First-principles data

α-cristobalite SiO₂(101) surface with 4.9 single silanol groups per nm², surface O atom (bonded to H and Si, and to Hf of the adsorbate; level with the adsorbate-free surface's top heavy atom) beside the adsorbed product of the step Hf-O-H* + SiH(NMe2)3 → Hf-O-SiH(NMe2)2* + HNMe2 (earlier: HfCl4 binds at O-H and loses Cl as HCl, then H2O replaces the grafted group's Cl with OH, releasing HCl (three times)), surface coverage 0.61 nm⁻² by r²SCAN ΔSCF on r²SCAN+rVV10 geometries (remark: its lab check passed, but had no case like this; the product may have lower forms) => O 1s XPS peak position on a binding-energy scale zeroed at the adsorbate-free surface's vacuum level and calibrated with one measured line 539.50 eV, O 1s chemical shift referenced to the substrate's own O 1s line 1.53 eV, O 1s initial-state shift vs. the substrate line 1.36 eV, core-hole screening contribution to the O 1s BE shift relative to the substrate signal 0.17 eV
hydroxylated α-Al₂O₃(0001) termination with 15.3 μ-OH/nm², surface O atom (bonded to H and 2 Al, and to Si of the adsorbate; donating 2 H bonds to O; 0.1 Å above the adsorbate-free surface's top heavy atom) beside intact adsorbed SiH2, surface coverage 0.73 nm⁻² by r²SCAN ΔSCF on r²SCAN+rVV10 geometries (remark: its lab check passed, but had no case like this) => O 1s XPS peak position on a binding-energy scale zeroed at the adsorbate-free surface's vacuum level and calibrated with one measured line 536.66 eV, O 1s chemical shift referenced to the substrate's own O 1s line 2.42 eV, O 1s initial-state shift vs. the substrate line 2.07 eV, core-hole screening contribution to the O 1s BE shift relative to the substrate signal 0.35 eV